First-principles data

r²SCAN+rVV10 run on Mo(110) with 0.9×10¹⁴ cm⁻² F adsorbed on the terrace, etch step *MoF + *F → MoF2(g) (the Mo is an adatom, and takes F from the terrace), periodic surface cell, 1.12 nm² in area finished: molybdenum-fluorine distance in the transition-state geometry, for the bond that forms = 2.34 Å, r‡(Mo-F), shorter of two cleaved bonds = 2.19 Å, r‡(Mo-F), longer of two cleaved bonds = 4.20 Å, lower bound on the magnitude of the transition-state imaginary frequency = 83 cm^-1